Simulation summary

Crystal, Space group, Case, Method, Remark, Electron affinity [eV], experiment
Sb₂SeTe₂, "R3m, rhombohedral", "sheet, 2L", PBE+D3(BJ), doubtful, 4.9, -
ScTlS₂(112̄0) surface, "P6₃/mmc, hexagonal", slab thickness = 5.7 Å, DFT (PBE), -, 3.0, -
2H-SiGe(112̄0) surface, -, "9.9 Å slab, dangling bonds saturated with H", MS2, -, 3.1, -
PtCoOSe(112̄0) surface, "R3m, rhombohedral", slab thickness = 6.1 Å, DFT (PBEsol), -, 4.9, -
SbAsO₄, -, sheet, DFT (LDA), -, 3.2, -
HgZnSSe(112̄0) surface, "P3m1, trigonal", slab thickness = 8.1 Å, LAK, -, 4.3, -
TiBrCl(100) surface, "P4/nmm, tetragonal", slab thickness = 9.2 Å, DFT (PBE), "doubtful: the cells may differ in a second way, such as a distortion that only some of them made, so their differences needn't come from the stated change", 3.4, -
aluminum monoxycarbide (Al₂CO), "P6̄m2, hexagonal", "(112̄0) slab, slab thickness = 6.9 Å", DFT (r2SCAN), -, 2.7, -
SnGe4STe4, R3m, "(11-20) surface, 6.3 Å film", DFT (PBEsol), -, 4.3, -
WZ gallium(III) arsenide(101̄0) surface, -, slab thickness = 17.5 Å, DFT (r2SCAN), -, 3.9, GaAs (F-43m): electron affinity 4.07 eV (p-type)
alpha-quartz germania(0001) surface, -, slab thickness = 17.1 Å, hybrid DFT (HSE06), -, 4.6, -
Li₃Zn₂SbO₆(010) surface, "C2/m, monoclinic", slab thickness = 9.2 Å, PBE0@PBE, -, 2.7, -